Compound, Symmetry, Method, Formation energy per atom [eV atom⁻¹]
Ag₂BeGa₂O₅, "R3m, #160", r2SCAN, -1.69